## orthorhombic TaMoS4 (space group Pmma), ultrathin sheet, 1 monolayer
vdW-DF3-opt2 results
work function Φ: 6.2 eV

## tetragonal SrZnSb2 (space group I4/mmm), (100) facet, 10.9-Å-thick slab
HISS results
work function Φ: 4.1 eV